Calculated properties

substrate-free Hf₀.₅Zr₀.₅O₂ film 6 cation layers thick, cut parallel to the (101) plane of the tetragonal P42/nmc crystal, indexed on a 3.6 × 3.6 × 5.2 Å cell, Hf and Zr in alternate planes, bare, doped with 1 Ge for Hf per 45 Å² cell, dopants in the outermost cation layer
functional: LDA on r2SCAN+rVV10 geometries
remark: the same calculation in r2SCAN+rVV10 missed its lab check
segregation energy from the film's middle (negative if favorable): 0.037 eV per Ge